First-principles data

Within r2SCAN, a silver substitutional on palladium ($\mathrm{Ag_{Pd}}$) in PdCs$_{2}$Sb$_{2}$ in C2/c, monoclinic (substitution level 1/6) is found to have a cell length a of 7.690 Å, a unit cell dimension b of 15.34 Å, a cell length c of 6.808 Å, an average of the 4 shortest interatomic distances from the doping site of 2.818 Å and a change in average atomic volume of 0.214 %.
The (010) surface of La$_{6}$P$_{5}$S in C2/m, monoclinic (12.6-Å-thick slab) was studied in optB88-vdW, where its E$_{vac}$ − E$_{F}$ equals 2.90 eV.
A zinc substitutional on aluminum ($\mathrm{Zn_{Al}}$) (next to 4 Rh and 4 Ru) in Al$_{3}$CoRhRu in P4mm, tetragonal (substitution level 1/12) was studied in r2SCAN, where its cell length a equals 2.935 Å, its cell length c equals 8.798 Å, its average of the 8 shortest interatomic distances from the doping site equals 2.579 Å and its change in average atomic volume equals 0.050 %.
Within r2SCAN, CuRbFCl$_{2}$ in I4/mcm, tetragonal is found to have a calculated band gap of 0.00 eV.
Within HISS, PbBiRu in Fdd2, orthorhombic (remark: doubtful: the cell and its end members may not have kept one structure) is found to have an energy of mixing ΔE$_{mix}$ (reference states: RuBi$_{2}$ and RuPb$_{2}$, both in space group Pnnm) of 101.9 meV/atom.
Within r2SCAN, the (001) surface of AlAuMgCa in C2/m, monoclinic (22.7-Å-thick slab) is found to have an E$_{vac}$ − E$_{F}$ of 3.32 eV.
Within PBEsol, the (100) surface of VTi$_{2}$Ge$_{2}$ in P4/mbm, tetragonal (13.1-Å-thick slab) is found to have a surface energy per unit area of 2.51 J m⁻².
Within HSE06, a thin film exposing the (10$\bar{1}$0) face of Fe$_{2}$Ge (~11 Å thick) is found to have a calculated band gap of 0.00 eV.
Within r2SCAN, a chromium substitutional on cobalt ($\mathrm{Cr_{Co}}$) in Heusler Co$_{2}$MnSi (substitution level 1/16) (remark: doubtful) is found to have a cell length a of 5.604 Å, an average of the 8 shortest interatomic distances from the doping site of 2.474 Å and a change in average atomic volume of 1.101 %.
Within r2SCAN, the (110) surface of AlV$_{3}$ in P4/mmm, tetragonal (10.8-Å-thick slab) is found to have an average distance from each atom to its closest neighbor of 2.519 Å, a slab thickness d between the centres of the outermost atoms of 8.918 Å and a separation of the closest pair of atoms of 2.424 Å.
PbGaIO$_{6}$ in P312, trigonal was studied in PBEsol, where its m$_{h}$* (harmonic average over directions) equals 0.638 mₑ, its Hill-averaged shear modulus G$_{H}$ equals 44.80 GPa, its Hill-averaged Young's modulus equals 117.3 GPa, its elastic modulus C$_{11}$ equals 210.4 GPa and its elastic modulus C$_{12}$ equals 103.6 GPa.
AgCu4 in P4/mmm was studied in r²SCAN+SOC, where its average DOS within approximately ±0.2 eV of the Fermi level equals 0.291 states/eV per atom.